Computed values

We ran HSE06 on a threefold-coordinated In atom (two P neighbors, one O neighbor, one dangling bond) near the Al2O3/In-terminated InP(001) interface (0.5 Å into the InP from interface 1, the upper cation-terminated (001) face of InP against Al2O3, total charge +1, reaction: In-H + H in a bond of the channel → bare In + H2) (remark: one path at one site in one model; the bonds that change differ from those named; an end point may not be fully relaxed; not checked against measurements) and found that its energy of the initial configuration referenced to the lone neutral dangling bond, a free H2 molecule and a hole at the InP VBM is -1.64 eV, its transition state energy (ETS) with respect to the isolated neutral DB, gaseous H2 and a hole at the InP valence band edge is -0.31 eV and its product-state energy referenced to the neutral dangling bond alone, gaseous H2 and a hole at the valence band edge of InP is -1.50 eV.